Simulation summary

CoNi3 (space group I4/mmm), on the lattice of PtNi3 by hybrid DFT (HSE06) (remark: doubtful: the cell isn't fully relaxed) → electronic density of states near the Fermi level (within about 0.2 eV) 0.339 states/eV per atom, spin polarisation of the electronic states near the Fermi level -38.98 %, highest spin magnetic moment among all atomic sites 2.349 μB; vs observed: unstrained CoNi3 (Fm-3m): ordered moment = 1.9 μB (for Co, neutron diffraction)
Ba4PtSeI2 (space group P2/m, #10) by hybrid DFT (HSE06) → electronic density of states near the Fermi level (within about 0.2 eV) 0.425 states/eV per atom
Sr2RuAlS6 (space group Fm-3m, #225) by DFT (PBEsol) → electronic density of states near the Fermi level (within about 0.2 eV) 0.917 states/eV per atom
ordered AlTe0.5S0.5 (space group P4/mmm, #123) by DFT-LDA → electronic density of states near the Fermi level (within about 0.2 eV) 0.350 states/eV per atom, Fermi-surface average of vF 8.284 10⁵ m/s
Sc4O (space group Cmce, #64) by DFT-LDA → electronic density of states near the Fermi level (within about 0.2 eV) 1.671 states/eV per atom
AgAl2Te4 (space group P-42m) by DFT (PBEsol) → electronic density of states near the Fermi level (within about 0.2 eV) 0.449 states/eV per atom, Hill shear modulus 11.83 GPa, Young's modulus (Voigt–Reuss–Hill average) 31.70 GPa, C11 47.39 GPa, C12 34.57 GPa, C13 22.13 GPa
Cd3HgSe4 (space group Pm-3m) by r2SCAN+D3(BJ) → electronic density of states near the Fermi level (within about 0.2 eV) 0.175 states/eV per atom
BaVNiP2 (space group I-4m2, #119) by DFT (PBEsol) → electronic density of states near the Fermi level (within about 0.2 eV) 0.450 states/eV per atom, spin polarisation of the electronic states near the Fermi level 50.21 %, Hill shear modulus 47.30 GPa, Young's modulus (Voigt–Reuss–Hill average) 119.0 GPa, C11 157.7 GPa, C12 53.08 GPa
MgHfNi4 (space group F-43m, #216), under biaxial strain of -1.2% in the (001) plane by hybrid DFT (HSE06) → electronic density of states near the Fermi level (within about 0.2 eV) 0.405 states/eV per atom
Sr6AgIn (space group I4/mmm, #139) by DFT (r2SCAN) → electronic density of states near the Fermi level (within about 0.2 eV) 0.965 states/eV per atom
Hf2GaN (space group R3m, #160) by DFT (PBEsol) → electronic density of states near the Fermi level (within about 0.2 eV) 0.349 states/eV per atom, Fermi-surface average of vF 5.108 10⁵ m/s
Mg3LiAg2 (space group P4/mmm) by DFT (PBEsol) → electronic density of states near the Fermi level (within about 0.2 eV) 0.318 states/eV per atom